Computed values

When Pd<sub>6</sub>SbTe<sub>2</sub> [I4mm] is calculated with r2SCAN, the ρ<sub>calc</sub> is 9.76 g/cm3, the decomposition energy (negative if stable) is 42 meV atom⁻¹, the atomisation energy per atom is 3.89 eV per atom and the DOS at E<sub>F</sub> is 0.45 per eV per atom.